Calculated properties

compound  symmetry  system  theory  remark  result
the reaction BH* → B* + H* on Mo(110) precovered with 8.9 Cl per nm²  -  1.12 nm² cell  harmonic transition-state theory on RPBE//rev-vdW-DF2  the barrier may be too high, as the path starts above the reactants' lowest state; the layer rearranges into a higher form than its reference, and a lower one may exist  log10 of the forward rate constant in s⁻¹ at 200 °C 2.5; log10 of the forward rate constant in s⁻¹ at 300 °C 4.3; log10 of the forward rate constant in s⁻¹ at 400 °C 5.6
diffusion of N along the fcc Rh Σ5 (210)[001] symmetric tilt GB  -  -  r²SCAN  this method missed its lab check  [001] diffusion activation energy, migration plus any defect formation 0.68 eV; [1-20] diffusion activation energy, migration plus any defect formation 0.91 eV; activation energy difference relative to bulk diffusion, along the easiest direction -0.56 eV; ΔQ + E_seg for the direction of lowest activation energy, with ΔQ = Q_gb − Q_bulk -1.74 eV
the gas-phase dissociative electron attachment e⁻ + Sb(vinyl)2 → Sb(vinyl) + C2H3⁻  -  -  CCSD(T)//ωB97X-D3(BJ)  not checked against measurements  thermodynamic threshold (T = 0 K) 1.99 eV
the gas-phase dissociative ionization e⁻ + IrOCl3 → IrOCl2 + Cl⁺ + 2 e⁻  -  -  B2GP-PLYP-D3(BJ)//ωB97X-D3(BJ)  not checked against measurements  thermodynamic threshold (T = 0 K) 15.03 eV
amorphous silicon oxyfluoride (SiOF) whose F atomic fraction is 7% (represented by Si36F8O68)  -  reaction Si-O + NH3 → Si-NH2 + H-O of one molecule with one Si-O bond, representative scissile bond of 1.62 Å, attacked Si center 4-fold coordinated by O, departing O 2-fold by Si with a bond angle of 141°  r2SCAN on r2SCAN+rVV10 geometries  the same calculation in r2SCAN+rVV10 missed its lab check on reaction energies; the glass is a bond-switching model  energy change on reaction, starting from the free gas and the gas-free glass (negative when favoured) 0.96 eV
Si40O40N18C10H14 model of amorphous SiOCN with 11 at.% hydrogen  -  reaction Si-O + NH3 → Si-NH2 + H-O of one molecule with one Si-O bond, one representative site, d(Si–O) = 1.62 Å, ∠Si–O–Si = 120°, attacked Si bound to 3 O + 1 N, leaving O to 2 Si  r2SCAN on r2SCAN+rVV10 geometries  the same calculation in r2SCAN+rVV10 missed its lab check on reaction energies; the glass is a bond-switching model; the attacked bond doesn't fully break  energy change on reaction, starting from the free gas and the gas-free glass (negative when favoured) 1.80 eV
Al segregant at the N-terminated Ir(111)/TiN(111) coincidence interface  -  most compressed Ir site substituted (one solute per 1.02 nm²), 16:13 commensurate cells, misorientation 13.9°, TiN strains 0.8% and 0.8%  r²SCAN  not checked against measurements; an idealized interface, with no sites tried inside the TiN  segregation energy relative to a substitutional site in bulk Ir (negative = favorable segregation) -0.38 eV
O vacancy occupied by two H in amorphous In-Ga-Zn oxide with In:Ga:Zn = 2:1:1  -  site mean  r2SCAN + transition-state theory  a learned potential made the glass; not checked against measurements  log10 rate constant (s⁻¹) at 100 °C for M–H → M′–H transfer over the lowest barrier, q = 0 6.1; log10 rate constant (s⁻¹) at 250 °C for M–H → M′–H transfer over the lowest barrier, q = 0 8.1; log10 rate constant (s⁻¹) at 400 °C for M–H → M′–H transfer over the lowest barrier, q = 0 9.2
neutral Ne atom interacting with a neutral S atom in vacuum  -  lowest electronic state identified  scalar-relativistic r2SCAN  -  E_HOMO at R = 0.35 Å -2.79 eV; E_HOMO at R = 0.4 Å -3.79 eV; E_HOMO at R = 0.45 Å -4.63 eV; E_HOMO at R = 0.5 Å -5.08 eV; E_HOMO at R = 0.6 Å -5.50 eV; E_HOMO at R = 0.7 Å -4.88 eV
SiF3CH3 adsorbed on the Ir (111) facet  -  -  rev-vdW-DF2  this method missed its lab check on binding energies  harmonic Gibbs free energy of adsorption at 10 Pa and 200 °C 0.83 eV; harmonic Gibbs free energy of adsorption at 10 Pa and 300 °C 1.05 eV; harmonic Gibbs free energy of adsorption at 10 Pa and 400 °C 1.26 eV
surface step CHCHCCH* + O* → CHCHCC* + OH* on the (10-15) face of ruthenium  -  -  RPBE//rev-vdW-DF2  -  reaction barrier referenced to the separately adsorbed reactants 1.22 eV
adsorbate-free Si(100) with p(2×2) dimer buckling  -  reaction SiHCl3 → SiHCl2* + Cl*, 1.18 nm² supercell  optB88-vdW//r2SCAN+rVV10  not checked against measurements  energy of the adsorbed products relative to the separated reactants -2.45 eV
amorphous InGaZnO4  -  O atom (bonded to 2 In, 1 Ga and 1 Zn; 3.70 Å from the defect) at interstitial H (charge -1; as H on metal; nearest metals Ga at 1.6 Å, Zn at 2.0 Å, Ga at 2.8 Å, In at 3.0 Å and Ga at 3.3 Å)  LAK on r2SCAN geometries  such values missed their lab check; a learned potential made the glass; usually not the lowest form at this charge; includes a lasting rearrangement of the glass  ¹⁷O QCC (C_Q) 2.07 MHz
W–O bond cleavage in WO2(OH)-OWO2OH (a cluster model of WO3) by aqueous NH2OH attacking through its O atom  -  plus 3 explicit H2O, etchant conc. 1 M, route beginning with attachment of the incoming group to the metal  ωB97M-V/C-PCM//B3LYP-D4  this method missed its lab check; the change with temperature is unreliable; rough, as its top isn't a saddle; B3LYP-D4 and ωB97M-V disagree, so the saddle may be misplaced; the metal has fewer neighbors than in many solids, so may react far more easily than its film; the metal may hold too few waters; ωB97M-V's barriers on metals are below measured ones; forms with a further bridge, which can be much lower, were left out  log10 of the pseudo-first-order Eyring rate constant per bond in s⁻¹ at 80 °C and 1 mol/L etchant -2.4
9R Li  R-3m  -  r2SCAN + Boltzmann transport with electron-phonon scattering  -  ρ_a(295 K), phonon-limited 9.32 uOhm cm; ρ_ph along the c axis at 295 K 8.79 uOhm cm; electron-phonon resistivity ρ_e-ph at 295 K (inverse of the orientationally averaged conductivity) 9.14 uOhm cm; λ_mfp at 295 K, from ρλ/ρ_e-ph 10.7 nm
Zr on W's site beside O on Se's site in free-standing monolayer 2H-WSe2  -  -  r2SCAN+rVV10  such values missed their lab check  acceptor ionization energy (−/0) 0.55 eV; (−/0) CTL below the CBM 1.15 eV; ε(0/-1) − E_vac -4.79 eV; (2−/−) CTL above the VBM 1.54 eV; (2−/−) CTL below the CBM 0.16 eV; ε(-1/-2) − E_vac -3.80 eV
Cu  Fm-3m  substitutional Cr on the Cu site at the 1/2⟨110⟩ edge dislocation, 1/2⟨110⟩(111) slip system, dislocation line along ⟨112⟩, one defect every 8.7 Å along the dislocation  RPBE on PBEsol geometries  the same calculation in r2SCAN missed its lab check  defect–dislocation binding energy, positive for attraction 0.12 eV
appearance of Cl⁺ from gaseous SbCl3(NH3) under electron impact (co-products: SbCl2(NH3) + 2 e⁻)  -  -  CCSD(T)//ωB97X-D3(BJ)  not checked against measurements  thermodynamic threshold (T = 0 K) 16.35 eV
amorphous In-Ga-Zn oxide (In:Ga:Zn = 2:1:2)  -  O atom (bonded to 1 In, 1 Ga and 2 Zn; 3.95 Å from the defect) at an O vacancy holding one H (charge -1; as H on metal; the missing O was bonded to 2 Ga and 1 Zn; nearest metals Zn at 1.7 Å, Ga at 1.8 Å, Ga at 2.6 Å, Zn at 2.9 Å and In at 3.2 Å)  HSE06 on r2SCAN geometries  such values missed their lab check; a learned potential made the glass; it may ionize in a larger cell; metals trap two of the electrons, and in HSE06 such forms are almost never as stable as charge +1; includes a lasting rearrangement of the glass  ¹⁷O QCC (C_Q) 3.86 MHz
W  Im-3m  vanadium (V, which isn't a vacancy) on W's site  r²SCAN  the same calculation in PBEsol missed its lab check  relaxation volume ΔV_rel -2.6 Å³; slope of the defect formation energy versus biaxial strain in the (110) plane (tensile positive) 62 meV/%; strain derivative of the defect formation energy under uniaxial tension along [100] 24 meV/%
gas-phase reaction CH3CH2OH → C2H4 + H2O  -  -  RPBE//PBE0-D3(BJ)  the same calculation in ωB97M-V missed its lab check on main-group barriers  activation enthalpy at 298 K (one step) 235.8 kJ/mol
MeNCH2 adsorbed on α-cristobalite SiO2(101) with 4.9 single silanols per nm²  -  molecularly adsorbed at 0.61 per nm²  RPBE-D3//r2SCAN+rVV10  the same calculation in r2SCAN+rVV10 missed its lab check  E_slab+ads − E_slab − E_ads,free -0.71 eV
Ni(CO)3 + HI → NiHI(CO)3 (gas phase, oxidative addition)  -  -  PW6B95-D3(BJ)//ωB97X-D3(BJ)  the same calculation in ωB97M-V missed its lab check on transition metals' reaction enthalpies; the path may end in a higher isomer of the product  enthalpy of reaction at 298 K -16.2 kJ/mol
reaction Al(C2H5)2(EtCp)* → Al(C2H5)2* + (EtCp)* on Al/Ir-terminated IrAl(110)  -  -  harmonic transition-state theory on rev-vdW-DF2  this method missed its lab check on barriers  log10 of the forward rate constant in s⁻¹ at 200 °C 5.9; log10 of the forward rate constant in s⁻¹ at 300 °C 7.2; log10 of the forward rate constant in s⁻¹ at 400 °C 8.2; log10(k_rev/s⁻¹) at 300 °C, per site at unit coverages 6.8; log10 of the reaction probability per incident gas molecule at 300 °C 0.0